LiNbS$_{3}$ (R$\bar{3}$, no. 148) (ε_[1$\bar{1}$00] = +1.5%, uniaxial) was studied in PET-OMat-S (machine-learned potential), where its strain energy per atom equals 0.907 meV/atom and its uniaxial stress (+ tensile, − compressive) equals 0.949 GPa.
Within r2SCAN+D4, InAlAsSb (P3m1, no. 156) (under biaxial strain of +1.5% in the (10$\bar{1}$0) plane) is found to have a strain energy per atom of 4.608 meV/atom and a mean in-plane stress (negative in compression) of 1.694 GPa.
Within DFT (r2SCAN), stannite Cu$_{2}$CdGeSe$_{4}$ ((110) biaxial strain, ε$_{∥}$ = +1.5%, ε$_{⊥}$ = 0) is found to have a strain energy per atom of 4.290 meV/atom and a mean in-plane stress (negative in compression) of 2.047 GPa.
FePtNi$_{2}$ (Pmmm, no. 47) (under biaxial strain of +1.2% in the (001) plane) was studied in EAM (force field), where its strain energy per atom equals 3.162 meV/atom and its mean in-plane stress (negative in compression) equals 3.620 GPa.
Within GFN1-xTB (tight binding), anatase (TiO$_{2}$) (under biaxial strain of +1% in the (001) plane) is found to have a strain energy per atom of 1.326 meV/atom and a mean in-plane stress (negative in compression) of 2.096 GPa.
Within PET-OMAD-S (machine-learned potential), PdZnPb$_{8}$ (C222, no. 21) (under biaxial strain of +0.8% in the (010) plane) is found to have a strain energy per atom of 0.547 meV/atom and a mean in-plane stress (negative in compression) of 0.386 GPa.
Within PBE+D3(BJ), AsNbO$_{4}$ (Pmn2$_{1}$, no. 31) (ε_[001] = -1.2%, uniaxial) is found to have a strain energy per atom of 0.534 meV/atom and a uniaxial stress (+ tensile, − compressive) of -0.607 GPa.
Within PBE+D3(BJ), SnPtS$_{2}$Se$_{2}$ (Pm, no. 6) (under biaxial strain of +1.5% in the (001) plane) is found to have a strain energy per atom of 4.073 meV/atom and a mean in-plane stress (negative in compression) of 1.967 GPa.
Within rigid-ion Morse (force field), ordered Mg$_{0.25}$Zn$_{0.75}$O (P3m1, no. 156) (under biaxial strain of -1% in the (10$\bar{1}$0) plane) is found to have a strain energy per atom of 1.044 meV/atom and a mean in-plane stress (negative in compression) of -1.413 GPa.
Mn$_{3}$Fe$_{9}$Co$_{4}$ (Pmmm, no. 47) (ε_[001] = +1.5%, uniaxial) was studied in SevenNet-l3i5 (machine-learned potential), where its strain energy per atom equals 0.298 meV/atom and its uniaxial stress (+ tensile, − compressive) equals 0.567 GPa.
Within revPBE, Si2GeSn (P-4m2) (+2% biaxial strain in the (001) plane, other dimensions held) is found to have a strain energy per atom of 8.321 meV/atom and a mean in-plane stress (negative in compression) of 2.425 GPa.
Ba2ZrTiO6 (P4/mmm) (-1.2% uniaxial strain along [100]) was studied in DFT (LDA), where its strain energy per atom equals 1.812 meV/atom and its uniaxial stress (+ tensile, − compressive) equals -3.443 GPa.